Computed values

(112)-oriented ordered Rh2ZnSn0.5Ge0.5 surface (#123) | RPBE | RPBE adsorption energy of H -0.42 eV
Be2AlSbTe2 (#186) | r²SCAN+rVV10 | cell volume per atom 24.6 A^3/atom
ScGaTe2Se (#62) | r²SCAN | calculated direct band gap 1.18 eV
CaZrP2 (#141) | r²SCAN | cell volume per atom 21.0 A^3/atom
Ni2Ir3Zn3 (Cmmm) | r²SCAN | shear elastic modulus 69 GPa | elastic modulus 188 GPa
BeAl2SiN4 (#31) | r²SCAN | ΔEf -1.49 eV per atom
Sr2ZrTiN4 (P4mm), (101) surface | r²SCAN | surface energy σ 1.32 J/m2
HgZn6O7 (#4) | r²SCAN+rVV10 | D_calc 6.81 g/cm³ | energy relative to competing phases 30 meV atom⁻¹ | cohesive energy per atom 3.66 eV per atom
ordered ZrW1.25Mo0.75 (#166) | r²SCAN | bulk elastic modulus 212 GPa
Cr4O5F2 (#20) | r²SCAN+U+rVV10 | cell volume per atom 10.2 A^3/atom
VSb2I2 (#164) | r²SCAN+rVV10 | bulk elastic modulus 20 GPa
Co2RhPd2 (#139) | r²SCAN | net magnetization 1.18 μB per atom
Mg8TiHg7 (I4/mmm) | r²SCAN | D_calc 8.33 g/cm³ | energy relative to competing phases 30 meV atom⁻¹ | cohesive energy per atom 1.54 eV per atom | N(EF) 0.34 per eV per atom
Hf5Pt2Cu3In3Sn2 (#8), neutral vacant Cu site | r²SCAN | vacancy-induced change in total magnetic moment 0.00 μ_B
clinoenstatite (MgSiO3) | r²SCAN | shear elastic modulus 79 GPa | elastic modulus 192 GPa [observed: MgSiO3 (enstatite, orthorhombic pyroxene): shear modulus = 75.7 GPa (298 K, isotropic average); MgSiO3 (phase not stated): Young's modulus = 90 GPa (ceramic)]
TiTa2O3 (P4/mmm), (001) surface | r²SCAN | surface energy σ 1.98 J/m2